Computed values

With HSE06 ΔSCF on r2SCAN+rVV10 geometries, we obtain for a Cl atom (bonded to Mo) of intact adsorbed MoO2Cl2 on fluorinated w-ZnO(10-10), 11.9 F nm⁻² (adsorption density 0.75 nm⁻²) (remark: not checked against measurements; the surface is metastable, as it has a lower form; partly dissociated, with a bond stretched by over 18%; at best metastable, as a reacted form is lower; a bond of the surface opens) a Cl 2p3/2 binding energy shift relative to Cl bonded to Mo in gas-phase MoO2Cl2 of -1.27 eV.

Calculations on a Cl atom (in Cl4Ta; bonded to Ta, and to Hf of the surface; Cl-Ta 2.44 Å, Cl-surface Hf 2.81 Å) of the adsorbed product of the step O-H* + TaCl5 → O-TaCl4* + HCl on hydroxylated monoclinic HfO2(-111), with 2.3 terminal OH and 2.3 bridging OH per nm² (coverage 0.76 per nm²) with r2SCAN ΔSCF on r2SCAN+rVV10 geometries (remark: not checked against measurements; the product may have lower forms) yield a Cl 2p3/2 CLS relative to gas-phase TaCl5 (Cl bonded to Ta, averaged over 5 atoms) of -2.24 eV, a Cl 2p3/2 CLS, initial-state component, relative to Cl bonded to Ta in TaCl5(g), 5-atom mean of -1.19 eV and a final-state (screening) contribution to the Cl 2p3/2 binding-energy shift relative to Cl bonded to Ta in gaseous TaCl5, averaged over 5 such atoms of -1.05 eV.

With r2SCAN ΔSCF on r2SCAN+rVV10 geometries, we obtain for a Cl atom (bonded to Hf, and to 3 Ta of the surface; one of 2 alike) of intact adsorbed HfCl4 on Ta(110) (clean surface) (adsorption density 0.81 nm⁻²) (remark: not checked against measurements; partly dissociated, with a bond stretched by over 18%) a ΔBE(Cl 2p3/2) vs. Cl bonded to Hf in HfCl4(g) (adsorbate-free surface work function Φ added) of -1.30 eV, a Cl 2p3/2 BE shift, initial-state part (adsorbate-free surface WF added, reference: Cl bonded to Hf in gas-phase HfCl4) of 1.59 eV and a Cl 2p3/2 BE shift due to final-state effects, referenced to Cl bound to Hf in HfCl4 vapor (WF of the adsorbate-free surface added to the BE) of -2.89 eV.